According to r2SCAN+rVV10, cubic BaPd8Bi24 [Pm-3] has a magnetization M of 0.00 μ_B/atom. According to DFT (r2SCAN), cubic Sr4Pb4FeAl3V4O24 [P-43m] has a magnetization M of 0.00 μ_B/atom. According to DFT (r2SCAN), trigonal Ba10(O2)(PO4)6 [P-3] has a magnetization M of 0.00 μ_B/atom. According to DFT (r2SCAN), cubic GeO2 [Ia-3d] has a magnetization M of 0.00 μ_B/atom. According to DFT (r2SCAN), hexagonal Hf4Pb2C3 [P-6m2] has a magnetization M of 0.00 μ_B/atom. At the DFT (r2SCAN) level, Ni6Ru2Al7Si2 [P-3m1] shows a magnetization M of 0.00 μ_B/atom. At the DFT-PBEsol level, tetragonal Zr2SnO2 [I4/mmm] shows a magnetization M of 0.00 μ_B/atom. At the r2SCAN+rVV10 level, antiperovskite Sr3SbN [Pm-3m] shows a magnetization M of 0.00 μ_B/atom. At the DFT-PBEsol level, tetragonal BaCuGeN [P4/nmm] shows a magnetization M of 0.00 μ_B/atom. According to DFT (r2SCAN), orthorhombic Ni4GaN [Cmmm] (remark: the magnetic order is undecided) has a magnetization M of 0.00 μ_B/atom. According to r2SCAN+rVV10, trigonal Ba2MgCl6 [P-3] has a magnetization M of 0.00 μ_B/atom. At the HSEsol level, orthorhombic Ba6Lu3MgHO9Br4 [Amm2] shows a magnetization M of 0.00 μ_B/atom.